DFT results

Crystal; Symmetry; Case; Theory; Remark; Result
monoclinic HfO2; P21/c; interstitial Co, charge 0, spin 1/2, about C1 symmetry, nucleus: Hf with 7 O at 2.06 to 2.28 Å and 1 Co at 2.71 Å, 2.71 Å from the atom with the most spin; r²SCAN on HSE06 geometries; -; spin density integrated over the atom's Voronoi cell -0.063 electrons
a-InGaZnO (In:Ga:Zn = 3:1:2); -; "O atom (bonded to 1 In, 2 Ga and 1 Zn; 3.76 Å from the defect) at interstitial H (charge +1; as a hydroxyl; nearest metals In at 2.6 Å, In at 2.7 Å, Ga at 2.9 Å, In at 3.0 Å and Ga at 3.1 Å)"; r²SCAN; "such values missed their lab check; a learned potential made the glass; the sign means little, as η is near 1"; "¹⁷O quadrupolar coupling constant C_Q -3.16 MHz; EFG asymmetry parameter η 0.95"
gas-phase EI fragmentation OsOCl4 + e⁻ → [OsCl4]⁺ + O + 2e⁻; -; -; r²SCAN-D4//ωB97X-D3(BJ); not checked against measurements; 0 K thermochemical limit for the reaction 13.63 eV
the gas-phase ion-pair formation e⁻ + ZrCl3(O2CH) → ZrCl3⁺ + O2CH⁻ + e⁻; -; -; B2GP-PLYP-D3(BJ)//ωB97X-D3(BJ); not checked against measurements; 0 K thermochemical limit for the reaction 9.69 eV
bare MgO(100); -; reaction MgCl2(NH3)* + NH3(g) → MgCl2(NH3)2* at a top Mg atom (originally bonded to 5 O), 1.41 nm² cell; HSE06-D3(BJ)//r²SCAN+rVV10; "not checked against measurements; a state may be metastable"; ΔE_rxn for the ligand-uptake step -0.51 eV
aqueous cleavage of the Si-O bond of Si(OH)-O at a bridgehead of the cage Si(OSiH2O)3SiH (a cluster model of SiO2) by HF2⁻; -; associative attack at 1 molar etchant, with 3 more water molecules included explicitly; ωB97M-V/C-PCM//B3LYP-D4; "this method missed its lab check; the change with temperature is unreliable"; log10(k_Eyring/s⁻¹) per bond at 80 °C with 1 mol/L etchant 4.8
bcc Mo(110) / 7 atomic planes of N-terminated rock-salt TiN(111) / fcc Cu(111) junction; -; written from the bottom layer up, lattice-matched with 10:9:12 surface cells, strains up to 1.9%, close-packed rows misoriented by 0° at the lower interface and 29° at the upper; r²SCAN + Landauer transport; "this method missed its lab check on sharp joins of pure metals; an idealized interface"; "area-normalized resistance 5.38 fΩ m²; average reflection probability R for electrons incident from the lower Mo side 86.4 %; average probability that an electron coming from the upper Cu is reflected 85.6 %; specific Landauer conductance (per unit area) 0.1598 ×10¹⁵ S/m²"
initially bare GaAs(110), after adsorbing 11.8 Cl per nm²; -; reaction 1/2 Cl2(g) → Cl(surface), 1.35 nm² cell; HSE06//r²SCAN+rVV10; "r2SCAN+rVV10 missed its lab check on metals; a rebuilt layer, which a real surface needn't reach"; "coverage-averaged reaction energy, 0 → this coverage -1.42 eV; avg. reaction energy, initial coverage 8.9 nm⁻², final coverage as stated -0.92 eV"
reaction in which water breaks the Si-Cl bond of aqueous SiCl3-Cl; -; associative mechanism, in pure water, 3 extra water molecules treated explicitly; ωB97M-V/C-PCM//B3LYP-D4; "this method missed its lab check; the change with temperature is unreliable"; "per-bond log10 TST rate (rate in s⁻¹) in water alone at T = 80 °C 4.6; per-bond log10 TST rate (rate in s⁻¹) in water alone at T = 160 °C 4.8"
gaseous TaCl3Br2⁻; -; doublet, anion of: dibromotrichlorotantalum; ωB97X-D3(BJ); -; "zero-point energy 0.138 eV; lowest harmonic vibrational wavenumber 46 cm^-1; max. harmonic vib. freq. 370 cm^-1"
gas-phase reaction SiH3(OH) → SiH2 + H2O; -; -; transition-state theory on ωB97M(2)//PBE0-D3(BJ); not checked against measurements; "log10(k∞/s⁻¹) at 200 °C -23.7; log10(k∞/s⁻¹) at 300 °C -17.2; log10(k∞/s⁻¹) at 400 °C -12.6"
the gas-phase dissociative electron attachment e⁻ + SiBr3I → SiBr2I + Br⁻; -; -; B2GP-PLYP-D3(BJ)//ωB97X-D3(BJ); not checked against measurements; 0 K thermochemical limit for the reaction 0.41 eV
gaseous MgBr(OH)⁺; -; doublet, cation of: bromo(hydroxo)magnesium; ωB97X-D3(BJ); -; "Hirshfeld charge on Mg 1.05 e; Hirshfeld charge on Br 0.06 e; q_Hirshfeld(OH) -0.11 e; Mg Hirshfeld spin population 0.01; Br Hirshfeld spin population 0.57; Hirshfeld Nα − Nβ for the hydroxo ligand 0.42"
α-cristobalite SiO2(101) with 4.9 single silanols per nm²; -; "reaction O-WF5* + GeH4 → O-WHF4* + GeH3F (ligand swap with a co-reactant; following O-H* + WF6 → O-WF5* + HF; the grafted W is bonded to one O of the surface), 1.63 nm² cell"; transition-state theory on rev-vdW-DF2//r²SCAN+rVV10; "not checked against measurements; the products lie above the transition state"; "log10 of the gas-surface reaction rate in s⁻¹ per free site at a reactant gas pressure of 1 Torr and 100 °C -14.5; log10 of the gas-surface reaction rate in s⁻¹ per free site at a reactant gas pressure of 1 Torr and 200 °C -11.1; log10 of the gas-surface reaction rate in s⁻¹ per free site at a reactant gas pressure of 1 Torr and 300 °C -8.9; log10 of the gas-surface reaction rate in s⁻¹ per free site at a reactant gas pressure of 1 Torr and 400 °C -7.3; common logarithm of the rate constant in s⁻¹ for the adsorbed reactant to cross the barrier at 100 °C -7.5; common logarithm of the rate constant in s⁻¹ for the adsorbed reactant to cross the barrier at 200 °C -3.7"
dissociation of gaseous Nb(SiH3)Cl4 into NbCl4 and SiH3; -; -; B2GP-PLYP-D3(BJ)//ωB97X-D3(BJ); not checked against measurements; bond strength (BDE, 0 K) 1.56 eV
thermal ABC-type ALD of Mo3Si (A = MoCl4, B = Si2Cl6, C = H2) on Si-terminated Mo3Si(110); -; doses: 10 Pa for 2 s then 100 Pa for 10 s then 100 Pa for 10 s, with 5 s purges; a mean-field microkinetic model on r²SCAN+rVV10//rev-vdW-DF2 (worse than guessing on published processes); "this model missed its lab check; self-limited growth, off the film's composition; the amount may depend on the film's assumed reach"; "net growth per cycle of molybdenum at a deposition temperature of 300 °C 16 atoms/nm²; net growth per cycle of silicon at a deposition temperature of 300 °C 31 atoms/nm²; net growth per cycle of molybdenum at a deposition temperature of 400 °C 16 atoms/nm²; net growth per cycle of silicon at a deposition temperature of 400 °C 32 atoms/nm²"